Simulation summary

[HSE] tetragonal NNiSbSr2 (P4/mmm): calculated band gap in the presence of spin-orbit coupling = 0.00 eV
[HSE] tetragonal AgCuSe4Tl2 (I-4): calculated band gap in the presence of spin-orbit coupling = 0.00 eV
[r²SCAN] tetragonal Pt6SbSn (P4/mmm): calculated band gap in the presence of spin-orbit coupling = 0.00 eV
[r²SCAN] monoclinic B4Ca2Ir3Rh3 (P2/m): calculated band gap in the presence of spin-orbit coupling = 0.00 eV
[HSE] monoclinic AsBiPd2 (P21/c): calculated band gap in the presence of spin-orbit coupling = 0.00 eV
[r²SCAN] rhombohedral Al3Hf2Rh (R-3m): calculated band gap in the presence of spin-orbit coupling = 0.00 eV
[r²SCAN] orthorhombic Lu6Ni2Sn (Immm): calculated band gap in the presence of spin-orbit coupling = 0.00 eV
[r²SCAN+rVV10] K3Po2S (P-62m): calculated band gap in the presence of spin-orbit coupling = 0.00 eV
[HSE] tetragonal GaLa2Pt4Sb3 (P-4m2): calculated band gap in the presence of spin-orbit coupling = 0.00 eV
[r²SCAN] tetragonal Au3Ge4La2Pt (P-4m2): calculated band gap in the presence of spin-orbit coupling = 0.00 eV
[r²SCAN] cubic CoHfNiSc (F-43m): calculated band gap in the presence of spin-orbit coupling = 0.00 eV
[r²SCAN] Co2Ni3Pt2 (C2/m): calculated band gap in the presence of spin-orbit coupling = 0.00 eV